Simulation summary

Mo replacing W at the (211) twin in C11b-structured WSi2, one solute atom per 0.85 nm² by DFT-r2SCAN (remark: not checked against measurements) => min E_seg vs. substitutional solute in bulk WSi2 (E_seg < 0: segregation favored) -0.02 eV